DFT results

r2SCAN+rVV10 gives the reaction Hf(tfac)4* + 4 H* (on O) → Hf vacancy holding 4 H + Hf(tfac)4(g) (tfac = trifluoroacetylacetonate) at a top Hf atom (originally bonded to 5 O) on pristine amorphous HfO2 surface (1.19 nm² cell) (remark: not checked against measurements; a state may be metastable; crowded by its periodic images; one patch of a glass that a learned potential made) an E_des of the etch product of 2.62 eV.